First-principles data

r2SCAN+rVV10 run on TiTa2Mo6 (space group P-31m, trigonal) finished: average DOS within approximately ±0.4 eV of the Fermi level = 0.676 states/eV per atom
HISS run on BaZnCO3F2 (space group P6_3/m, hexagonal), substitutional B on the C site, 16.7% B doping finished: theoretical maximum gap around the Fermi energy = 6.122 eV, theoretical E_gap (HOMO-LUMO) = 1.974 eV, net magnetic moment of the simulation cell (spin only) = 1 μB, maximum local spin moment = 0.240 μB
HSE06 run on RhTeS2 (space group R-3m, rhombohedral) (remark: doubtful: it includes the strain energy of another functional's geometry) finished: E_form = -0.38 eV atom⁻¹
MS2 run on PtNi3Si2 (space group P4mm, tetragonal), neutral vacancy on the Ni sublattice (13-fold site), supercell of 24 atoms finished: average DOS within approximately ±0.4 eV of the Fermi level = 0.272 states/eV per atom
LDA run on marcasite-type ruthenium dinitride, substitutional In on the Ru site, 1 in every 8 substituted finished: average DOS within approximately ±0.4 eV of the Fermi level = 0.409 states/eV per atom
HSE06+D3(BJ) run on AuAsS4 (space group P-1, triclinic) finished: theoretical maximum gap around the Fermi energy = 1.922 eV, theoretical E_gap (HOMO-LUMO) = 1.922 eV
HSE06 run on Cu3Au-type Ni3Sn, substitutional Lu on the Sn site, 1 in every 8 substituted finished: ΔE_sub = -0.38 eV
HSE06 run on KAlTe2 (space group C2/c) finished: theoretical bandgap energy = 3.00 eV
r2SCAN+rVV10 run on Ta8Co (space group I4/mmm, tetragonal), (110) surface plane, thickness t = 13.5 Å finished: theoretical bandgap energy = 0.00 eV
rVV10 run on MnTe2S6 (space group C2/m, monoclinic) finished: cell volume per atom = 23.3 Å^3/atom
HSE06 run on Bi3AsSe2 (space group C2/c), (010) surface, 13.8 Å film (remark: doubtful: it includes the strain energy of another functional's geometry) finished: surface energy σ = 0.11 J/m²
r2SCAN run on NaBa3Ru2O9 (space group P-3m1), neutral Na interstitial, 30-atom cell, from the pure elements finished: formation energy = 0.74 eV